Crystal; Space group; System; Theory; Remark; Result
Pt3Sb2; Ibam; -; r2SCAN; -; incompressibility 149 GPa
hexagonal PtCs₅As₂; P6₃/mmc, hexagonal; -; r2SCAN+rVV10; -; "Bader volume averaged over Cs sites 40.0 Å³; Bader volume averaged over Pt sites 33.7 Å³; Bader volume averaged over As sites 43.8 Å³"
cubic IrAgTl₂Cl₆; Fm3̄m, cubic; 193Ir Mössbauer resonance; r2SCAN+rVV10; -; "Ir IS vs. Ir metal -2.07 mm/s; Ir quadrupole splitting 0.00 mm/s"
hexagonal Ni₆CaSi₄; P6̄m2, hexagonal; -; r2SCAN; -; "bare Drude plasma energy 3.35 eV; minimum unscreened plasma energy over polarizations 2.96 eV; energy of the lowest-lying plasmon 18.42 eV; solar absorptance at zero transmittance 43 %; VLT (10 nm film) 27 %; energy width ΔE of the hyperbolic window 0.00 eV"
orthorhombic Al₅Pd₃La₂; Ibam, orthorhombic; -; r2SCAN; -; "plasma energy 2.52 eV; rms Fermi velocity ⟨v_F²⟩^(1/2) 3.07 ×10⁵ m/s; bulk resistivity × electron mean free path 26.2 ×10⁻¹⁶ Ω m²; min. plasma freq. 2.01 eV; ħω_p (max) 3.18 eV; resistivity–mean free path product along the best axis 17.3 ×10⁻¹⁶ Ω m²"
orthorhombic ordered Ba₀.₅Sr₀.₅Sn; Pmc2₁, orthorhombic; -; r2SCAN; -; "Bader volume averaged over Ba sites 31.8 Å³; Bader volume averaged over Sr sites 24.0 Å³; Bader volume averaged over Sn sites 46.7 Å³"
hexagonal Mo₃Ca₂O₈; P6₃mc, hexagonal; -; HSE06; -; calculated minimum direct band gap 1.83 eV
rhombohedral PuBe₂CsF₈; R32, rhombohedral; -; r2SCAN; -; total magnetic moment per atom 0.42 μ_B/atom
NH4AlCl4; I41/a; -; r2SCAN+rVV10; -; "ΔE_hull 0.0 meV atom⁻¹; E_coh 3.51 eV per atom; ρ 1.80 g/cm^3"
orthorhombic SnZnZrMg; Pmmm, orthorhombic; -; r2SCAN; metallic, and in good metals electrons carry most of the heat; "Wiedemann–Franz electronic thermal conductivity at 300 K 65 W/m·K; bulk-to-shear modulus ratio 1.49; longitudinal sound velocity vL 5.06 km s⁻¹; S-wave velocity VS 3.01 km s⁻¹; vm 3.34 km s⁻¹; Debye temperature θD 369 K; theoretical minimum κL 0.85 W/m·K"
orthorhombic Rh₈HfSb₂; Immm, orthorhombic; -; r2SCAN; -; calculated band-gap energy 0.00 eV
tetragonal La₂GeMoO₈; I4̄, tetragonal; -; r2SCAN; -; "G 33.0 GPa; modulus of elasticity 91.4 GPa; Poisson's ratio 0.38; ρ 5.82 g/cm^3; bulk modulus (K) 131 GPa; universal anisotropy index A^U 3.3"
orthorhombic GaRhLa; Pnma, orthorhombic; -; r2SCAN; -; "PDOS(EF) of lanthanum 5d orbitals per eV per atom of La 0.58; PDOS(EF) of lanthanum 4f orbitals per eV per atom of La 0.069; PDOS(EF) of rhodium 4d orbitals per eV per atom of Rh 0.31; PDOS(EF) of gallium 4s orbitals per eV per atom of Ga 0.023; PDOS(EF) of gallium 4p orbitals per eV per atom of Ga 0.44"
monoclinic ordered RuAs₁.₅P₀.₅; Pm, monoclinic; -; r2SCAN; -; average volume per atom 16.3 Å3/atom
β-Cu₂P₂O₇; -; -; r2SCAN; -; "effective mass of holes at 5° to the a-axis 2.7 m_0; hole mass 5° off the ab-plane normal 19 m_0; hole eff. mass (b direction) 25 m_0"
rhombohedral RuTi₃S₆; R3̄, rhombohedral; -; r2SCAN; -; "G 66.1 GPa; modulus of elasticity 161 GPa; Poisson's ratio 0.22; ρ 4.25 g/cm^3; bulk modulus (K) 94.7 GPa; universal anisotropy index A^U 0.15"
ZrRhPtGa; I-4m2; -; r2SCAN; -; mean imaginary part of the interband dielectric function from 800 to 2500 nm 29
hexagonal Na₃GdMn₃O₁₅As₃; P6₃/m, hexagonal; -; r2SCAN+U; -; "on-site magnetic moment m_Gd 6.93 μB; on-site magnetic moment m_Mn 3.34 μB"
4H-CrBaO₃; P6₃/mmc, hexagonal; -; r2SCAN+U; -; "imaginary part of the interband dielectric function at 3 eV 0.85; imaginary part of the interband dielectric function at 5 eV 5.1"
rhombohedral Pa₃LiNa₄Te₈; R3̄m, rhombohedral; -; r2SCAN+rVV10; -; "NN Li–Te separation 3.08 angstrom; NN Pa–Te separation 3.09 angstrom; NN Na–Te separation 3.18 angstrom"
cubic Pu₃ZnK₄O₁₂; Im3̄m, cubic; -; r2SCAN; -; total magnetic moment per atom 0.30 μ_B/atom
La2Pt4Al3; Cmce; -; r2SCAN; -; "450 nm reflectance 46 %; 550 nm reflectance 49 %; 633 nm reflectance 54 %; 650 nm reflectance 54 %"
alamosite (PbSiO₃); -; -; r2SCAN with spin–orbit coupling; -; band gap Eg including spin-orbit coupling (r2SCAN) 3.31 eV
orthorhombic Al₃Ag₇; Pmm2, orthorhombic; -; r2SCAN; -; "450 nm reflectance 80 %; 550 nm reflectance 79 %; 633 nm reflectance 80 %; 650 nm reflectance 79 %"